{"compound": "Ga-Zn-O in the amorphous phase (Ga:Zn at. ratio 1:2)", "system": "Zn atom (bonded to 4 O; to 5 O without the defect; 2.70 Å from the defect) at interstitial H (charge -1; as a hydroxyl; nearest metals Zn at 2.2 Å, Zn at 2.4 Å, Zn at 2.4 Å, Zn at 2.4 Å and Zn at 2.7 Å)", "method": "LAK on r2SCAN geometries", "remark": "such values missed their lab check; a learned potential made the glass; metals trap two of the electrons, and in HSE06 such forms are almost never as stable as charge +1; includes a lasting rearrangement of the glass", "⁶⁷Zn quadrupolar coupling constant C_Q [MHz]": -17.0}
{"compound": "ruthenocene (RuCp2) on the adsorbate-free Cu(110) surface", "system": "adsorbed without dissociation, 0.93/nm²", "method": "rev-vdW-DF2", "remark": "the same calculation in r2SCAN+rVV10 missed its lab check; partly dissociated, with a bond stretched by over 18%", "adsorption energy, negative when adsorption is favourable [eV]": -0.55}
{"compound": "amorphous oxide with a metal composition of In:Ga:Zn = 1:3:6", "system": "Zn atom (bonded to 4 O at 1.94 to 2.06 Å), non-defective cell, melt-quench realization 6", "method": "r2SCAN", "remark": "such values missed their lab check; a learned potential made the glass", "⁶⁷Zn quadrupolar coupling constant C_Q [MHz]": 26.4, "EFG asymmetry parameter η": 0.47}
{"compound": "ZrS2-supported SnSSe layer (S-Sn-Se bottom to top) in the registry halfway between AbC AbC and AbC BcA", "system": "stacking sequence read from the bottom up, capital letters denote anions, lattice-matched by strain", "method": "HSE06-D3(BJ) on r2SCAN+rVV10 geometries", "remark": "not checked against measurements; sensitive to the layer spacing, which this method didn't relax", "ΔE relative to AbC AbC stacking [meV per unit cell]": 33.26}
{"compound": "GaMe3 adsorbed on amorphous Ta2O5 with 4.7 OH per nm²", "system": "adsorbed without dissociation, 0.79/nm²", "method": "r2SCAN+rVV10", "remark": "one small patch, and a learned potential made the glass; the surface is metastable, as it has a lower form", "surface distortion energy [eV]": 0.38, "E_def(adsorbate) [eV]": 0.25, "ΔE_int of the deformed adsorbate and slab [eV]": -1.83, "change in nonlocal dispersion energy on adsorption [eV]": -0.40}
{"compound": "reaction of B(CH3)3 with HBr to form BBr(CH3)2 and CH4 in the gas phase", "method": "transition-state theory with Eckart tunneling on CCSD(T)//ωB97X-D3(BJ)", "remark": "the same calculation in ωB97M-V missed its lab check on rates; its basis overbinds saddles with such heavy atoms, so the barrier is probably too low", "log10 rate constant (cm3 molecule-1 s-1, 100 °C, high-P limit)": -23.8, "log10 rate constant (cm3 molecule-1 s-1, 200 °C, high-P limit)": -21.6, "log10 rate constant (cm3 molecule-1 s-1, 300 °C, high-P limit)": -20.1, "log10 rate constant (cm3 molecule-1 s-1, 400 °C, high-P limit)": -19.0}
{"compound": "AbbA BccB → AbbA CaaC sliding of GaSe-type In2SSe (Se-In-In-S from the bottom) on GaSe-type In2SSe (S-In-In-Se from the bottom)", "system": "site order: bottom to top, uppercase = anion", "method": "LDA", "remark": "not checked against measurements", "monolayer C11^2D [N/m]": 61.6, "monolayer C12^2D [N/m]": 17.8}
{"compound": "gaseous Rh(NMe2)3", "system": "name: tris(dimethylamido)rhodium", "method": "G0W0@ωB97X-D3(BJ)//ωB97X-D3(BJ)", "remark": "not checked against measurements", "vertical ionization energy from occupied level 1 (counted from the HOMO, degenerate levels as one) [eV]": 6.9, "vertical ionization energy from occupied level 2 (counted from the HOMO, degenerate levels as one) [eV]": 7.3, "vertical ionization energy from occupied level 3 (counted from the HOMO, degenerate levels as one) [eV]": 8.0, "vertical ionization energy from occupied level 4 (counted from the HOMO, degenerate levels as one) [eV]": 8.8, "vertical ionization energy from occupied level 5 (counted from the HOMO, degenerate levels as one) [eV]": 12.2, "vertical ionization energy from occupied level 6 (counted from the HOMO, degenerate levels as one) [eV]": 12.2}
{"compound": "Al(CH3)2* + RuCl2(CO)3* → Al(CH3)2Cl* + RuCl(CO)3* on RuAl(110) (Al/Ru termination)", "method": "rev-vdW-DF2", "remark": "this method missed its lab check; the saddle is only one stage's, and another may be higher; the barrier may be too low, as DFT didn't follow the whole path; the barrier may be far too high, as the path may not begin at the reactant's lowest pose; DFT didn't follow the whole path", "reaction barrier referenced to the separately adsorbed reactants [eV]": 2.42}
{"compound": "wurtzite gallium mononitride", "system": "Mn on the Ga site paired with Sn on the Ga site (Mn(Ga)–Sn(Ga)), most stable configuration of each charge state", "method": "r2SCAN", "remark": "not checked against measurements", "lowest principal elastic dipole moment at charge +1 and E_F = E_v (positive sign: defect expands the lattice) [eV]": 4.6, "P_2 (principal elastic dipole components ordered P_1 ≤ P_2 ≤ P_3, positive = expansive), q = +1, E_F = E_VBM [eV]": 11.4, "most positive principal value of the elastic dipole tensor for charge state +1, Fermi level pinned at the VBM (positive for an expansive defect) [eV]": 14.7}
{"compound": "interstitial F in amorphous InGaZnO4 of low density (5.24 g/cm³)", "method": "HSE06 (relaxed in HSE06)", "remark": "a learned potential made the glass; not checked against measurements; a lower hop is often missed; one hop doesn't show how mobile it is", "σ_site of the lowest single-jump barrier for F migration, charge -1 [eV]": 0.49}
{"compound": "ordered ZnSe0.25S0.75", "space_group": "P-43m", "system": "Ba on the Zn site (Ba(Zn)), alloy with ordered site occupancies", "method": "r2SCAN with HSE06 band edges", "remark": "a further charge may be stable", "most positive stable charge state [e]": 1, "lowest stable defect charge state [e]": 0.00}
{"compound": "atomic nitrogen on the bare InAs(110) surface", "system": "adsorbate loading of 0.64 per nm²", "method": "r2SCAN+rVV10", "remark": "this method missed its lab check; a bond of the surface opens", "adsorption energy, negative when adsorption is favourable [eV]": -2.78, "energy of adsorption from half an isolated N2 molecule [eV]": 2.01}
{"compound": "metallic rhodium (Rh)", "space_group": "Fm-3m", "system": "beryllium impurity atoms dissolved", "method": "optB86b-vdW on r2SCAN geometries", "remark": "the same calculation in r2SCAN missed its lab check on differences between solutes", "equilibrium E_a for diffusion via vacancies, from the ground-state site [eV]": 3.21}
{"compound": "the reaction SiCl3* → SiCl2* + Cl* on Si/Ti-terminated Ti5Si3(0001)", "method": "harmonic transition-state theory on RPBE//rev-vdW-DF2", "remark": "the program warned about an electronic state; the barrier may be too low, as DFT didn't follow the whole path", "log10 k_f(200 °C) in s⁻¹": 5.9, "log10 k_f(300 °C) in s⁻¹": 7.2, "log10 k_f(400 °C) in s⁻¹": 8.0, "log₁₀(k_−1/s⁻¹), reverse step, per site with θ = 1 for each reacting adsorbate, T = 300 °C": -3.8}
{"compound": "lone Si ad-atom on Pt(100)", "method": "RPBE", "remark": "the same calculation in r2SCAN+rVV10 missed its lab check on barriers", "ΔE_hop, easy direction [eV]": 1.458}